Ir₆Ba₇O₁₉ [C2/m] by r²SCAN -> magnetization M 0.00 μB per atom